Computed values

We ran HSE06 on F on N's site next to Mn on Ga's site in wurtzite GaN [P63mc] (charge +1, spin 5/2, about Cs symmetry, nucleus: Mn with 3 N at 2.02 to 2.03 Å and 1 F at 2.29 Å, part of the defect and with the most spin) (remark: not checked against measurements) and found that its ⁵⁵Mn quadrupole coupling constant C_Q is 110 MHz and its EFG asymmetry parameter η is 0.05.